Computed values

r2SCAN run on AgBeAlO3 (P3m1) finished: shear modulus of elasticity = 78 GPa, tensile modulus = 206 GPa
r2SCAN run on Cu21OTe16 (Pm) finished: electronic DOS g(EF) = 0.41 per eV per atom
r2SCAN run on (110) antifluorite sodium oxide surface finished: surface energy per unit area = 0.60 J/m2
r2SCAN run on Mn3N (P6322) finished: largest atom-resolved magnetic moment = 3.11 μB, μ0M = 0.00 T, absolute DOS spin polarization at EF = 0.00 %, energy of the lowest non-ferromagnetic order relative to the ferromagnetic state = -100 meV per magnetic atom
r2SCAN run on Ba3SrCa3 (R3) finished: magnetic moment per atom = 0.00 μB/atom
r2SCAN run on Ta3Re (Immm), (114) surface finished: vacuum work function = 4.21 eV
r²SCAN+rVV10 run on TiTe3 (titanium tritelluride) (P2_1/m), (101) face finished: surface energy per unit area = 0.26 J/m2
r²SCAN+U, with HSE06's ε∞ run on GdFeO3 (gadolinium orthoferrite) (R3c) finished: static εr = 25.0
HSE06, with r²SCAN's spin-orbit correction run on ordered InAs0.6P0.4 (C2) finished: calculated energy gap of the photodiode's absorbing layer = 0.74 eV
r2SCAN run on K2Au3 (Immm) finished: intrinsic resistivity at 300 K = 16.2 μΩ cm
HSE06+D3 run on CH2 (polyethylene) (P2_1/m) finished: atomic volume = 7.3 Å³ per atom
LDA run on Cu3In (Cmcm) finished: magnetic moment per atom = 0.00 μB/atom
r²SCAN with the coupling to phonons run on Zr3TiN4 (C2/m) finished: linear specific heat coefficient γel (r2SCAN, incl. any SOC correction) = 12.62 mJ/(mol K²)
r2SCAN run on Ta5W4B2 (Pmmn), (001) surface finished: vacuum work function = 3.96 eV
r2SCAN run on Li3Mo2N4 (P-6m2) finished: atomic volume = 9.1 Å³ per atom
HSE06 run on AlSbO4 (Cmm2) finished: magnetic moment per atom = 0.00 μB/atom
HSE06 with spin-orbit coupling, on the junction's k-mesh run on KMg2BiSe (Cmcm) finished: calculated Eg of the junction material (with SOC) = 1.59 eV
r2SCAN run on (10-14) AcGaO3 surface (R-3c) finished: ionization potential = 6.20 eV
PBEsol, with HSE06's band energies run on chalcopyrite BeSiAs2 (I-42d), carriers: holes finished: ρ_acoustic/ρ_total for holes, to the nearest 5% = 25 %, valence-band DOS mass m*_DOS based on HSE06 band energies = 0.61 m₀
HSE06 run on Ga2(SeO4)3 (gallium selenate) (R-3) finished: magnetic moment per atom = 0.00 μB/atom
HSE06+D3 run on In2GaGeS3 (P-3m1) finished: ΔHf = -0.55 eV atom⁻¹
HSE06 run on ZnBeTe2 (I-42d) finished: magnetic moment per atom = 0.00 μB/atom
Boltzmann equation in r²SCAN+U run on KMn2FeO6 (P-31m), temperature: 300 finished: mean fractional phonon linewidth ⟨Γ/ω⟩ at room temperature from r²SCAN+U = 2.0 %, relative contribution of phonon coherences to the lattice thermal conductivity at room temperature (BTE, r2SCAN+U) = 4.02 %
r2SCAN run on Ta2Mo4C3N3 (P-62m) finished: shear modulus of elasticity = 260 GPa, tensile modulus = 629 GPa
r²SCAN+rVV10 run on (0001) ZnGaAl2 surface (R-3m) finished: surface energy per unit area = 0.70 J/m2
r2SCAN run on TaMo3 (Immm) finished: mass density = 12.05 g/cm3, decomposition energy (negative if stable) = 10 meV atom⁻¹, cohesion energy = 6.34 eV atom⁻¹, electronic DOS g(EF) = 0.43 per eV per atom
r2SCAN run on LiLaMg2 (Cmcm), (010) surface, another cut finished: vacuum work function = 2.70 eV
r²SCAN+rVV10 run on ZrSe2 (zirconium diselenide) (R-3m), (0001) face finished: surface energy per unit area = 0.14 J/m2
r²SCAN+rVV10 run on MoNS (R-3m) finished: ΔHf = -0.66 eV atom⁻¹
r2SCAN run on Ba16ScGa7Nb8O48 (Fm-3m) finished: atomic volume = 13.2 Å³ per atom
r2SCAN run on Y2GaP (Cmcm) finished: ΔHf = -1.31 eV atom⁻¹
TASK run on GeSi2As3 (Cmc2_1) finished: calculated Eg^dir − Eg (TASK) = 0.62 eV